bare p(2×2) buckled-dimer (100) surface of silicon modified by adding 13.5 hydrogen atoms per square nanometer, recoil ejection of SiH3 from the surface, kick along the outward normal to the group SiH3 as a whole, which has 1 Si-Si bond to the surface and whose Si lies 0.90 Å below the highest atom, 1.18 nm² cell at 0 K, one trajectory after a recoil of 3.858 eV; r2SCAN molecular dynamics; largest displacement in the slab (as the SiH3 comes clear): 1.14 Å
β-Si3N4(0001) with 6.0 F and 6.0 NH per nm², recoil ejection of NH from the surface, kick along the outward normal to the group NH as a whole, which has 2 N-Si bonds to the surface and whose N lies 1.32 Å below the highest atom, 1.50 nm² cell at 0 K, one trajectory after a recoil of 12.06 eV; r2SCAN molecular dynamics; largest displacement in the slab (as the NH comes clear): 0.36 Å
α-cristobalite SiO2(101) with 2.4 OSiMe3 and 2.4 OH per nm², recoil ejection of CH3 from the surface, kick along the outward normal to the group CH3 as a whole, which has 1 C-Si bond to the surface and whose C lies 1.00 Å below the highest atom, 1.63 nm² cell at 0 K, one trajectory after a recoil of 5.055 eV; r2SCAN molecular dynamics; largest displacement in the slab (as the CH3 comes clear): 1.13 Å
fluorinated monoclinic HfO2(001), with 7.6 bridging F per nm², recoil ejection of Hf from the surface, kick along the outward normal to the Hf atom, which has 4 Hf-O and 2 Hf-F bonds to the surface and lies 1.13 Å below the highest atom, 1.06 nm² cell at 0 K, one trajectory after a recoil of 17.35 eV; r2SCAN molecular dynamics (remark: may be off, as the trajectory didn't conserve energy well); largest displacement in the slab (as the HfF2O comes clear): 1.30 Å
Si0.5Ge0.5(100), with OH on each dimer's Si and H on its Ge, on alternate sides of the row, recoil ejection of OH from the surface, kick along the outward normal to the group OH as a whole, which has 1 O-Si bond to the surface and whose O lies 0.57 Å below the highest atom, 1.22 nm² cell at 0 K, one trajectory after a recoil of 5.792 eV; r2SCAN molecular dynamics; largest displacement in the slab (as the OH comes clear): 0.46 Å